DFT results

Crystal, Symmetry, System, Functional, Remark, Result
β-Ga2O3, C2/m, "Sb on Ga's site, octahedral Ga site, charge +2, no free-carrier scattering, 1e20 defects/cm³, averaged over directions", HSE06 (partly with r2SCAN force constants) + T-matrix and Boltzmann transport, the same calculation in r2SCAN missed its lab check on dopants that give free carriers, lattice thermal conductivity at 300 K (with only the defect's mass change) 15.5 W/(m K)
amorphous InGaZnO4 (cooled at 270 K/ps), -, "Zn atom (bonded to 4 O; 3.66 Å from the defect) at interstitial H (charge +1; as a hydroxyl; nearest metals Ga at 2.3 Å, Ga at 2.5 Å, In at 3.2 Å, Ga at 3.4 Å and In at 3.5 Å)", LAK on r2SCAN geometries, such values missed their lab check; a learned potential made the glass; includes a lasting rearrangement of the glass, quadrupole coupling C_Q of ⁶⁷Zn 19.2 MHz
Si2H6* → SiH3SiH2* + H* on Rh(111) precovered with 9.9 Si/nm², -, cell cross-section 1.01 nm^2, RPBE//rev-vdW-DF2, not checked against measurements, reaction energy (each species adsorbed separately) -1.00 eV
dissociation of adsorbed cyclo[C(CH3)(SiCl)CHCHCHCH] into adsorbed MeCp and SiCl on the Si-terminated (011) surface of PtSi (lattice parameters b < a < c), -, -, harmonic transition-state theory on RPBE//rev-vdW-DF2, "no saddle, as the path falls straight to the products", "log10 of the backward rate constant in s⁻¹ (300 °C, per site at unit coverages) 6.2"
the reaction Mo(C6H6)(CO)3* + O* → Mo(C6H6)(CO)2* + CO2* on Mo(110), -, -, harmonic transition-state theory on RPBE//rev-vdW-DF2, -, "log10 of the forward rate constant in s⁻¹ (200 °C, per site at unit coverages) -12.3; log10 of the forward rate constant in s⁻¹ (300 °C, per site at unit coverages) -7.9; log10 of the forward rate constant in s⁻¹ (400 °C, per site at unit coverages) -4.7; log10 of the backward rate constant in s⁻¹ (300 °C, per site at unit coverages) 2.4"
adsorbed H2O + adsorbed Cl → adsorbed HCl + adsorbed OH on Si-terminated NiSi2(111), -, -, harmonic transition-state theory on optB88-vdW//rev-vdW-DF2, the same calculation in rev-vdW-DF2 missed its lab check on barriers; a lower minimum lies just before the saddle, "log10 of the forward rate constant in s⁻¹ (200 °C, per site at unit coverages) 11.5; log10 of the forward rate constant in s⁻¹ (300 °C, per site at unit coverages) 11.5; log10 of the forward rate constant in s⁻¹ (400 °C, per site at unit coverages) 11.5"
dissociation of adsorbed NCCN into adsorbed CCN and N on Ir(211), -, -, harmonic transition-state theory on RPBE//rev-vdW-DF2, -, "log10 of the forward rate constant in s⁻¹ (200 °C) 8.1; log10 of the forward rate constant in s⁻¹ (300 °C) 9.0; log10 of the forward rate constant in s⁻¹ (400 °C) 9.6; log10 of the backward rate constant in s⁻¹ (300 °C, per site at unit coverages) 2.3"
gas-phase dissociation SiPh(OMe)3 → SiPh(OMe)2 + OCH3, -, -, r2SCAN-D4//ωB97X-D3(BJ), not checked against measurements, bond dissociation energy at 0 K 4.89 eV
Ru(0001) (clean surface), -, "reaction Ru(EtCp)(dmpd) → C14H19Ru* + H* (by C-H scission; Ru(EtCp)(dmpd) = (2,4-dimethylpentadienyl)(ethylcyclopentadienyl)ruthenium) at a full inhibitor layer of butylphosphonic acid (bound by BuPO3H2 → PC4H10O3* + ½ H2; 5.7 per nm²), less one molecule per cell,, simulation cell cross-section 1.57 nm²", optB88-vdW//r2SCAN+rVV10, not checked against measurements; a higher saddle may lie on the way; an unconfirmed saddle; the reference layer relaxed to a lower form, "transition-state energy (relative to the separated reactants) 2.43 eV; activation barrier (from the adsorbed state) 3.19 eV; shift of the transition-state energy by the inhibitor (inhibited less uninhibited surface, each at its best site) 3.48 eV"
*Si(CH3)(OC(CF3)(CHC(CF3)(O))) → *SiOC(CF3)(CHC(CF3)(O)) + *CH3 step on copper (111), -, -, rev-vdW-DF2, this method missed its lab check, activation barrier from the adsorbed reactant 1.63 eV
dissociation of GaClI2 into GaClI and I in the gas phase, -, -, CCSD(T)//ωB97X-D3(BJ), not checked against measurements, bond dissociation energy at 0 K 2.83 eV
amorphous SiO2 with 4.1 OH per nm², -, "reaction [C11H19O2]* + HfCp(NMe2)3 → NMe2* + [C11H19O2]Hf(C5H5)(NMe2)2 (HfCp(NMe2)3 = (cyclopentadienyl)tris(dimethylamido)hafnium) at a full inhibitor layer of 2,2,6,6-tetramethyl-3,5-heptanedione (enol) (bound by Hthd + OH* → C11H19O2* + H2O; 1.4 per nm²), 1.45 nm² cell, gas at 10 Pa", transition-state theory on optB88-vdW//r2SCAN+rVV10, "not checked against measurements; from a constrained structure, not a true saddle; one patch of a glass that a learned potential made; the final products' energy is unknown; the reference layer relaxed to a lower form; the slab has a lower form; with estimated vibrations", "log10 of the net rate per site in s⁻¹, ignoring competing reactions (150 °C) -43.6; log10 of the net rate per site in s⁻¹, ignoring competing reactions (250 °C) -36.4; log10 of the net rate per site in s⁻¹, ignoring competing reactions (350 °C) -31.5"
gas-phase fragmentation Si(OH)⁺ → OH⁺ + Si, -, -, ωB97M-V//ωB97X-D3(BJ), not checked against measurements, dissociation energy at 0 K 11.65 eV
an isolated pair of neutral He and Mo atoms, -, "lowest electronic state found, classical scattering by the repulsive part of the potential, by centre-of-mass energy", scalar-relativistic ωB97M-V, not checked against measurements, momentum-transfer cross section (at 100 eV) 1.60 Å²; momentum-transfer cross section (at 300 eV) 0.810 Å²; momentum-transfer cross section (at 1000 eV) 0.325 Å²; momentum-transfer cross section (at 3000 eV) 0.113 Å²
Cl dopant at the O site of amorphous In-Zn-O with cation ratio In:Zn = 2:1, -, averaged over sites, HSE06 (relaxed in HSE06), a learned potential made the glass; not checked against measurements; the sites that gave a value needn't be typical, "reaction energy of filling the O vacancy (negative if favourable) (from ½Cl2, charge 0 when empty and +1 when filled, Fermi level at the conduction band minimum) -1.97 eV"
gas-phase dissociative ionization e⁻ + TiCl3(OPh) → TiCl2(OPh) + Cl⁺ + 2 e⁻, -, -, B2GP-PLYP-D3(BJ)//ωB97X-D3(BJ), not checked against measurements, thermochemical threshold energy at 0 K 17.01 eV
"unpassivated, adsorbate-free Si(001) surface, 2×1", -, "reaction Si3H8(g) → Si2H5* + SiH3* (dissociative adsorption; the two halves go to facing atoms of two dimer rows) at whichever two nearby dimer atoms give the lowest path (bare Si and bare Si), periodic surface cell, 2.36 nm²", HSE06-D3(BJ)//r2SCAN+rVV10, "not checked against measurements; a state with two lone dangling bonds may have a lower, spin-polarized form", reaction energy (from the separated reactants to the product) -2.62 eV
gas-phase reaction InMe2(NHMe) → InHMe2 + HN=CH2, -, -, transition-state theory on CCSD(T)//PBE0-D3(BJ), not checked against measurements, log10 of the high-pressure rate constant in s⁻¹ (200 °C) -3.4; log10 of the high-pressure rate constant in s⁻¹ (300 °C) -0.6; log10 of the high-pressure rate constant in s⁻¹ (400 °C) 1.4
Au-Cd compound Au3Cd5, "I4/mcm, tetragonal", r²SCAN geometry, LAK, -, mean Fermi velocity 12.5 ×10⁵ m/s
AlBr2Cl adsorbed on Al-terminated γ-TiAl(110), -, -, rev-vdW-DF2, this method missed its lab check, "adsorption energy (negative if bound) -2.09 eV; formation energy (against Al(s), HBr(g), HCl(g) and H2(g)) -5.09 eV"
solid Sn(Me)Cl3, -, "molecular crystal, space group Pna21", rev-vdW-DF2, this method missed its lab check on differences between like compounds; this functional's sublimation energies depend on the pseudopotentials, static sublimation energy (no vibrations) 73.2 kJ/mol; sublimation enthalpy at 298 K 67.8 kJ/mol; energy to separate the crystal into unrelaxed molecules 84.3 kJ/mol; energy change of a free molecule on relaxing from its shape in the crystal -11.0 kJ/mol
B-niobium pentoxide, -, interstitial chlorine, r²SCAN, -, Bader charge of the Cl atom (defect charge +5) 1.93 e; Bader charge of the Cl atom (defect charge +1) 0.24 e; Bader charge of the Cl atom (defect charge -1) -0.55 e
hydroxylated (-111) face of monoclinic-phase ZrO2 bearing 4.5 bridging OH groups per square nanometer, -, "Cl atom (in Cl3Hf; bonded to Hf) of the adsorbed product of the step O-H* + HfCl4 → O-HfCl3* + HCl, adsorbed at an areal density of 0.75/nm²", PBEsol ΔSCF on r2SCAN+rVV10 geometries, not checked against measurements; the product may have lower forms, core-level Cl 2p3/2 binding-energy shift (relative to Cl bonded to Hf in gaseous HfCl4) -2.92 eV
an isolated pair of neutral Sc and Rh atoms, -, lowest electronic state found, scalar-relativistic r2SCAN, -, energy of the next electron configuration found above the lowest (0.35 Å apart) 0.07 eV; energy of the next electron configuration found above the lowest (0.4 Å apart) 0.18 eV; energy of the next electron configuration found above the lowest (0.45 Å apart) 0.88 eV; energy of the next electron configuration found above the lowest (0.5 Å apart) 0.25 eV; energy of the next electron configuration found above the lowest (0.6 Å apart) 0.55 eV; energy of the next electron configuration found above the lowest (1.4 Å apart) 0.93 eV